Task: estimate the ωB97M-V//PBE0-D3(BJ) result for the gas-phase reaction Ta(OH)5 → Ta(OH)4 + OH (remark: not checked against measurements).
Answer: BDE_298 465.9 kJ mol⁻¹, Gibbs free energy change of the reaction at 298 K and 1 bar 417 kJ mol⁻¹, Gibbs free energy change of the reaction at 500 K and 1 bar 383 kJ mol⁻¹ and Gibbs free energy change of the reaction at 700 K and 1 bar 350 kJ mol⁻¹

Q: What does r2SCAN give for an O atom (bonded to 3 In; 3.29 Å from the defect) at an O vacancy (charge 0; the missing O was bonded to 1 In and 3 Ga; nearest metals Ga at 1.8 Å, Ga at 2.3 Å, Ga at 2.3 Å, In at 2.4 Å and Ga at 3.6 Å) in glassy InGaZnO4 (remark: such values missed their lab check; a learned potential made the glass; it may ionize in a larger cell)?
A: The NQCC C_Q for ¹⁷O is 4.23 MHz and the η_Q is 0.50.